{"compound": "chd* → cyclo[CH2CHCHCHCHCH]* + H* on Rh(111) at an F precoverage of 9.9 nm⁻²", "system": "1.01 nm² cell, chd: 1,3-cyclohexadiene", "method": "RPBE//rev-vdW-DF2", "remark": "the clean surface's value is doubtful", "transition-state destabilisation relative to the clean surface, both energies referenced to the gas (positive = less stable) [eV]": 0.15}
{"compound": "reaction Ir(CH2CHCHCH2)(Cp)* → Ir(CH2CHCHCH2)* + (Cp)* on Ir(211) precovered with 7.7 CO per nm²", "system": "in-plane cell area 1.82 nm²", "method": "rev-vdW-DF2", "remark": "this method missed its lab check on clean surfaces' barriers; the barrier may be too high, as the path starts above the reactants' lowest state; the clean surface was searched harder than the layer; DFT didn't follow the whole path; the clean surface's value is doubtful; it binds differently on the clean surface", "transition-state destabilisation relative to the clean surface, both energies referenced to the gas (positive = less stable) [eV]": 3.62}
{"compound": "the reaction CH3CH2I* → CH3CHI* + H* on Ru(0001) precovered with 1.3 dmbd per nm²", "system": "1.59 nm² cell, dmbd: 2,3-dimethylbutadiene", "method": "RPBE//rev-vdW-DF2", "remark": "only an estimate, as no saddle converged; the clean surface's cell may differ in width; the clean surface's value is doubtful; further bonds break past the saddle; the top lies below the separated reactants or products", "transition-state destabilisation relative to the clean surface, both energies referenced to the gas (positive = less stable) [eV]": 0.84}
{"compound": "reaction Mo(PhEt)2* → Mo(cyclo[C(CHCH3)CHCHCHCHCH])(PhEt)* + H* on Mo(321) precovered with 7.8 H per nm²", "system": "1.67 nm² cell, PhEt: ethylbenzene", "method": "rev-vdW-DF2", "remark": "this method missed its lab check on clean surfaces' barriers; it binds differently on the clean surface", "transition-state destabilisation relative to the clean surface, both energies referenced to the gas (positive = less stable) [eV]": 0.90}